DFT results

Compound  Symmetry  Functional  Result
SrCaMnTe₃  Cmcm  r2SCAN+rVV10 shifted to the HSE06 gap  n(0) 2.55; optical permittivity ε_opt 6.48; RI at 589 nm 2.81; zero-frequency electronic birefringence Δn(0) 0.022; Δn(589 nm) 0.074; direct absorption onset at α = 1 μm⁻¹ 2.63 eV
Sr₂PoBr₂  P3̄m1  r2SCAN+rVV10 shifted to the HSE06 gap  n(0) 2.12; optical permittivity ε_opt 4.48; RI at 589 nm 2.23; zero-frequency electronic birefringence Δn(0) 0.050; Δn(589 nm) 0.074; Abbe value 13